Computed values

compound; symmetry; case; theory; result
copper dialuminide; I4/mcm; free-standing (101) slab, 1.12 nm thick,, 18 atomic layers, both faces Al-terminated and cut 0.34 Å above the next Cu layer, with 4.3 Cl atoms/nm² adsorbed in an ordered layer on the top face, 300 K, current along [1-1-1], by projection on atomic spheres; r2SCAN; "proportion of the total ballistic conductance G_bal in the chlorine adlayer 1.6 %; proportion of the total ballistic conductance G_bal in atomic plane 1 from the top (a plane of aluminum) 2.0 %; proportion of the total ballistic conductance G_bal in atomic plane 2 from the top (a plane of copper) 7.7 %; proportion of the total ballistic conductance G_bal in atomic plane 3 from the top (a plane of aluminum) 3.9 %; proportion of the total ballistic conductance G_bal in atomic plane 4 from the top (a plane of aluminum) 3.7 %; proportion of the total ballistic conductance G_bal in atomic plane 5 from the top (a plane of copper) 8.8 %"
rhenium; P63/mmc; free-standing (10-10) slab, 1.91 nm thick,, 16 atomic layers, both faces Re-terminated and cut 0.80 Å above the next layer, 300 K, current along [1-210], by projection on atomic spheres; r2SCAN; "ballistic conductance projected onto layer 7 from the top, normalized to the total 6.0 %; ballistic conductance projected onto layer 8 from the top, normalized to the total 5.6 %"
nickel; Fm-3m; free-standing (111) slab, 3 nm thick,, 15 atomic layers, 300 K, current along [10-1], by projection on atomic spheres; PBEsol; "ballistic conductance projected onto layer 1 from the top, normalized to the total 7.0 %; ballistic conductance projected onto layer 2 from the top, normalized to the total 6.5 %; ballistic conductance projected onto layer 3 from the top, normalized to the total 6.2 %; ballistic conductance projected onto layer 4 from the top, normalized to the total 6.7 %; ballistic conductance projected onto layer 5 from the top, normalized to the total 6.8 %; ballistic conductance projected onto layer 6 from the top, normalized to the total 6.7 %"
Os2Al3; I4/mmm; free-standing 0.88 nm thick (110) film, 4 atomic layers, 300 K, current along [1-10], by projection on atomic spheres; r2SCAN; "proportion of the total ballistic conductance G_bal on the Al and Os atoms of plane 1 from the top 34.0 %; proportion of the total ballistic conductance G_bal on the Al and Os atoms of plane 2 from the top 16.0 %"